First-principles data

| formula | symmetry | case | theory | remark | result |
|---|---|---|---|---|---|
| Sn2SSe3 | Pmn21 | - | SCAN+rVV10 | doubtful | electron effective mass 0.31 m₀ |
| Mg6RhPt5 | Cmmm | -1.5% uniaxial strain along [010] | PET-MAD-S 1.6 (machine-learned potential) | - | strain energy 0.621 meV per atom; uniaxial stress (+ tensile, − compressive) -0.976 GPa |